Computed values

[r2SCAN on r2SCAN+rVV10 geometries] a free-standing (001) film of 3 cation layers cut from monoclinic (P21/c) Hf0.5Zr0.5O2, Hf and Zr in alternate planes, bare (remark: not checked against measurements; it may have no barrier to the lower form; only metastable): surface energy per unit area (mean of both faces) = 1.86 J m⁻², relative energy with the bulk monoclinic (P21/c) phase set to zero = 1032.0 meV per cation, absolute difference in E_vac between the top and bottom surfaces = 0.29 eV
[HSE] diamond (C), substitutional beryllium, charge-state-specific ground-state geometry: relaxation volume for q = -1, E_F at the VBM = 4.1 Å3, relaxation volume ΔV_rel of the -1 charge state, Fermi energy at the conduction band edge = 3.2 Å3, strain derivative of the defect formation energy, dE_f/dε, for biaxial tension in the (001) plane, q = -1, E_F at the VBM = -212 meV/%, strain sensitivity of the defect formation energy under [110] uniaxial tensile stress, signed minimum over orientations (q = -1, Fermi level at VBM) = -131 meV/%, formation energy change per unit tensile strain under [110] uniaxial stress, highest value over orientations, q = -1, E_F at the valence band maximum = -78 meV/%
[BEEF-vdW on rev-vdW-DF2 geometries] bare W(110), ordered monolayer of the thiol C12H26S (R-SH → RS* + ½ H2, R = dodecyl) (remark: not checked against measurements; a small difference, which magnifies errors): energy change per molecule added on taking the packing density from 3.54 to 4.04 per nm² (negative if energy is released) = -1.7 eV, energy change per molecule added on taking the packing density from 4.04 to 4.72 per nm² (negative if energy is released) = -3.2 eV
[harmonic transition-state theory on rev-vdW-DF2] the reaction SiF* → F* + Si* on Si/Ti-terminated Ti5Si3(0001) (remark: this method missed its lab check on barriers; the program warned about an electronic state): log10 of the forward rate constant in s⁻¹ at 200 °C = 11.0, log10 of the forward rate constant in s⁻¹ at 300 °C = 11.3, log10 of the forward rate constant in s⁻¹ at 400 °C = 11.5, 300 °C reverse rate constant per site at unit coverages, log10(k/s⁻¹) = 0.9
[transition-state theory on r2SCAN+rVV10] glassy ZrSiO4, reaction Zr-O + H2O → Zr-OH + H-O of one molecule with one Zr-O bond, one representative bond of length 2.23 Å between the attacked Zr (bound to 7 O) and the departing O (bound to 4 Zr, at 97°, 109° and 140° to the bond) (remark: not checked against measurements; a learned potential made the glass; other bonds change too; may be several orders of magnitude too high; the search is unsure in glasses with a metal; rough, as the saddle's unstable mode wasn't resolved; the attacked bond doesn't fully break; no tunnelling or back reaction): lg r at 25 °C (reaction frequency r per bond in s⁻¹, gas uptake equilibrated at 1 bar) = -15.9
[HISS] oxygen vacancy (V_O) in a-InGaZnO4, E_F at the CBM, referenced to ½O2 (remark: a learned potential made the glass; not checked against measurements): standard deviation among samples of the formation energy at the energetically most favorable site, charge +2 = 0.23 eV, standard deviation among samples of the formation energy at the energetically most favorable site, charge 0 = 0.35 eV
[HSE06 on r2SCAN geometries] InAs (F-43m) at a substitutional Te doping level of 5.6×10²⁰ cm⁻³ (As-site dopant fraction x = 3.12%), periodically repeated neutral impurity, at the pure host's r2SCAN+rVV10 lattice constants, SOC not included (remark: this method missed its lab check; the sampled k-points may miss some valleys): Fermi level with the valence band maximum set to zero = 1.747 eV, absorption-edge blueshift = 1.474 eV, electron effective mass from the plasma frequency = 0.230 m_e, bare plasma frequency ω_p = 1.82 eV
[a mean-field microkinetic model on RPBE//rev-vdW-DF2 (worse than guessing on published processes)] MoO2I2/N2H4 thermal ALD process for Mo on Mo(110), doses: 10 Pa for 2 s then 100 Pa for 10 s, with 5 s purges (remark: this model missed its lab check; saturation is unsure, as dense layers rebuild the surface; no growth of Mo; that may be false, as this functional puts deposition too far uphill): net Mo loading per cycle at T = 200 °C = 0.00 atoms/nm², net Mo loading per cycle at T = 300 °C = 0.00 atoms/nm², net Mo loading per cycle at T = 400 °C = 0.00 atoms/nm²
[HSE] 4H-SiC, palladium at the silicon position, Si(h) site, total magnetization 1 μ_B (q = +1) and 2 μ_B (q = 0) (remark: such values missed their lab check): structural relaxation energy of the q = +1 state from the atomic positions of the q = 0 state = 0.27 eV, Huang–Rhys factor for lattice relaxation after the charge-state change 0 → +1, evaluated in charge state +1 = 4.2, effective phonon frequency ħΩ for charge state +1 in the +1/0 configuration coordinate diagram = 54 meV, structural relaxation energy of the q = 0 state from the atomic positions of the q = +1 state = 0.29 eV, Huang–Rhys factor for lattice relaxation after the charge-state change +1 → 0, evaluated in charge state 0 = 4.3, effective phonon frequency ħΩ for charge state 0 in the +1/0 configuration coordinate diagram = 57 meV
[transition-state theory on optB88-vdW//r2SCAN+rVV10] a-Al2O3 slab with 7.2 surface OH per nm², reaction O-H* + Mo(MeCp)(CO)2(NO) → O-Mo(CO)2(NO)* + MeCpH (Mo(MeCp)(CO)2(NO) = dicarbonyl(methylcyclopentadienyl)(nitrosyl)molybdenum) at a full inhibitor layer of acetylacetone (enol) (bound by Hacac + OH* → C5H7O2* + H2O; 3.6 per nm²), less one molecule per cell,, surface cell area 1.11 nm², p = 10 Pa (remark: not checked against measurements; one patch of a glass that a learned potential made; the slab has a lower form; with estimated vibrations): log10 of the net rate per site in s⁻¹ at 150 °C, ignoring competing reactions = -13.3, log10 of the net rate per site in s⁻¹ at 250 °C, ignoring competing reactions = -11.2, log10 of the net rate per site in s⁻¹ at 350 °C, ignoring competing reactions = -9.8
[optB88-vdW//rev-vdW-DF2] SiH3OH on Si-terminated Mo5Si3(110) (remark: the same calculation in rev-vdW-DF2 missed its lab check on binding energies): ΔG of adsorption at 200 °C and a pressure of 10 Pa, harmonic adsorbate model = 0.01 eV, ΔG of adsorption at 300 °C and a pressure of 10 Pa, harmonic adsorbate model = 0.26 eV, ΔG of adsorption at 400 °C and a pressure of 10 Pa, harmonic adsorbate model = 0.52 eV
[a collision-limit estimate on ωB97M(2)//PBE0-D3(BJ) with Lindemann falloff] gas-phase reaction Zn(C2H5)F → ZnF + C2H5 (remark: not checked against measurements): log10 of an upper bound on the rate constant in s⁻¹ at 300 °C, in 100 Pa of N2 = -9.1